compound; symmetry; system; method; remark; result
polar orthorhombic (Pca21) ZrO2 with Y on 12.5% of the cation sites and W on 6.25% of the cation sites; -; zero external stress, single Zr26Y4W2O64 SQS cell, concerted ferroelectric switching by O migration across the cation layers via Pbcm; r²SCAN; not checked against measurements; "energy barrier for polarization reversal 163.9 meV per formula unit; ΔE between final and initial polarization states, E_final − E_initial, with dopants kept on their original sites 1.4 meV per formula unit; spontaneous polarisation along c, taken as half the switched charge 73.3 μC cm⁻²"
amorphous InGaZnO_x (In/Ga/Zn molar ratio 3/2/1); -; "O atom (bonded to 1 In and 2 Ga; 2.65 Å from the defect) at an O vacancy holding one H (charge -1; as H on metal; the missing O was bonded to 2 In and 2 Ga; nearest metals Ga at 1.6 Å, Ga at 1.7 Å, In at 2.5 Å, In at 2.9 Å and In at 3.5 Å)"; LAK on r2SCAN geometries; "such values missed their lab check; a learned potential made the glass; metals trap two of the electrons, and in HSE06 such forms are almost never as stable as charge +1; includes a lasting rearrangement of the glass"; ¹⁷O quadrupolar coupling constant C_Q 5.20 MHz
pristine (111) facet of Pt; -; ordered monolayer of the phosphonic acid C10H6F17O3P (R-PO(OH)2 → RPO3* + H2, R = 1H,1H,2H,2H-perfluorodecyl), surface density 3.75 molecules per nm², 1 in each cell; rev-vdW-DF2; -; "total number of gauche linkages in the tails 0 per cell; mean molecule–substrate bond count 3 per molecule; mean bonding distance between oxygen in the molecule and platinum in the surface 2.08 Å"
gaseous Al(OEt); -; name: ethoxoaluminium; binary-encounter-Bethe (BEB) theory on G0W0 levels//ωB97X-D3(BJ); not checked against measurements; "total cross section for ionization by electron impact at 10 eV 0.348 Å²; total cross section for ionization by electron impact at 12 eV 1.12 Å²; total cross section for ionization by electron impact at 15 eV 2.49 Å²; total cross section for ionization by electron impact at 20 eV 4.98 Å²; total cross section for ionization by electron impact at 30 eV 8.29 Å²; total cross section for ionization by electron impact at 50 eV 10.7 Å²"
amorphous InGaZnO_x (In/Ga/Zn molar ratio 2/1/1); -; "H atom (neighbours Zn at 1.68 Å (which has 3 O), Zn at 1.77 Å (3 O), In at 2.44 Å (4 O); nearest O at 2.59 and 2.69 Å) at an O vacancy with one H 2.0 Å away (charge 0; as H on metal; the missing O was bonded to 1 In, 1 Ga and 1 Zn; the metals nearest to the vacant site are Ga at 1.7 Å, In at 2.3 Å, Zn at 2.6 Å, Zn at 2.9 Å and Ga at 3.4 Å)"; LAK on r2SCAN geometries; "not checked against measurements; a learned potential made the glass; this form is never the stable one in HSE06"; "¹H Fermi contact hyperfine coupling 87.4 MHz; ¹H HFCC (smallest-magnitude principal component) 83.8 MHz; principal value of A(¹H) with the second-largest magnitude 85.4 MHz; ¹H A-tensor principal value (largest by absolute value) 93.2 MHz"
gaseous InBr3(PMe3); -; name: tribromo(trimethylphosphine)indium; binary-encounter-Bethe (BEB) theory on G0W0 levels//ωB97X-D3(BJ); this method missed its lab check; maximum total electron-impact ionization cross section 30.1 Å²
amorphous indium-gallium oxide (2:1 In:Ga); -; In atom (bonded to 6 O at 2.09 to 2.28 Å), defect-free, melt-quenched sample 3; r²SCAN; "such values missed their lab check, which had only other elements; a learned potential made the glass"; "¹¹⁵In nuclear quadrupole coupling constant (C_Q) 131 MHz; quadrupole asymmetry parameter η 0.71"
4H-SiC; P6_3mc; Au_Si, 4H polytype, charge 0, spin 3/2, on the hexagonal site of Si, about C3v symmetry, nucleus: C with 4 Si at 1.87 to 1.89 Å, 4.8 Å from the atom with the most spin, mean of 3 alike; HSE; -; "¹³C hyperfine tensor eigenvalue with the smallest absolute value 2.97 MHz; principal ¹³C hyperfine coupling constant of intermediate magnitude 3.02 MHz; principal ¹³C hyperfine coupling constant of largest magnitude 6.00 MHz; core contribution to A_iso(¹³C) -0.91 MHz"
gaseous Ta(OEt)2; -; name: diethoxotantalum; G0W0@ωB97X-D3(BJ)//ωB97X-D3(BJ); "not checked against measurements; a ground state's spin is unsure"; "IE of occupied level 7, numbered from the top with degenerate levels merged 13.5 eV; IE of occupied level 8, numbered from the top with degenerate levels merged 13.8 eV; IE of occupied level 9, numbered from the top with degenerate levels merged 14.4 eV; IE of occupied level 10, numbered from the top with degenerate levels merged 14.7 eV; IE of occupied level 11, numbered from the top with degenerate levels merged 15.6 eV; IE of occupied level 12, numbered from the top with degenerate levels merged 16.3 eV"
wurtzite AlN; -; V_Al-Si_Al associate, spin-1/2 center with charge -1 and roughly C1 symmetry; DD-PBE0 on HSE06 geometries; -; "spin population summed over all Al atoms 0.01 electrons; spin population summed over all N atoms 0.99 electrons; spin population summed over all Si atoms 0.00 electrons"
inverse spinel SnZn2O4; P4_122; Mo_Zn, at the 4a Wyckoff position with 6 O nearest neighbours, average distance 2.13 Å; DD-RSH-CAM; a lower state may be missing; "ZPL (e⁻ capture at q = +3) 2.56 eV; relaxation energy for electron capture in charge state +3 1.11 eV; mean energy of the phonons coupled to electron capture by a center of charge +3 80 meV; lower bound on the Huang–Rhys factor S for electron capture in charge state +3 13.8; classical barrier for nonradiative electron capture in the +3 charge state 0.48 eV; emission peak energy for radiative electron capture in charge state +3 1.45 eV"
Mo; Im-3m; cleavage through a sheet of Ir on Mo sites in the (100) plane, Ir coverage 2.52 atoms nm⁻² or 1 per 4 primitive 1×1 cells, no net cell charge, cleavage through a 1.58 Å interlayer gap; r2SCAN+rVV10 on r2SCAN geometries; "the same calculation in r2SCAN missed its lab check; r2SCAN probably overstates the clean faces' magnetism"; "E_seg per Ir atom (bulk → relaxed cleavage surface, negative values weaken cohesion) -1.52 eV; relative change in relaxed W_sep vs. the pure crystal -8.2 %"
MgZnO2 (Pmc21) with Zr on 3.12% of the Mg sites (6.6×10²⁰ cm⁻³); -; ordered alloy, periodic array of neutral dopants, at the undoped r2SCAN lattice, no spin-orbit coupling; r²SCAN; the same calculation in HSE06 missed its lab check; "EF − E_VBM 3.681 eV; shift of the absorption edge to higher energy 1.036 eV; electron optical effective mass 0.507 m₀; unscreened plasma energy ħω_p 1.90 eV"
Si0.5Ge0.5(100)-(2×1):Cl surface with one Cl bonded to each dimer atom; -; one impact of a neutral 50 eV Ar atom, normal incidence, impact parameters 1.58 Å to Cl (1.9 Å above the surface) and 1.82 Å to Si (2.5 Å below), slab at 0 K, depth measured from the topmost host atom, positive inward; r2SCAN molecular dynamics; one trajectory, not a mean; "kinetic energy (KE) of the bombarding particle after 0.8 fs 50.02 eV; kinetic energy (KE) of the bombarding particle after 5 fs 49.97 eV; kinetic energy (KE) of the bombarding particle after 9.2 fs 49.36 eV; kinetic energy (KE) of the bombarding particle after 13.5 fs 46.62 eV; kinetic energy (KE) of the bombarding particle after 17.9 fs 40.99 eV; kinetic energy (KE) of the bombarding particle after 22.6 fs 37.76 eV"
gaseous NbCl5(NMe3); -; name: pentachloro(trimethylamine)niobium; ωB97M-V//ωB97X-D3(BJ); not checked against measurements; "vertical ionization potential 10.50 eV; adiabatic IE to a weakly bound cationic complex of fragments 8.28 eV; vertical electron affinity EA_v 2.74 eV; adiabatic electron affinity EA_ad 3.16 eV"
gaseous Htfac; -; name: trifluoroacetylacetone (enol); binary-encounter-Bethe (BEB) theory on G0W0 levels//ωB97X-D3(BJ); not checked against measurements; electron ionization (EI) cross-section peak energy 96 eV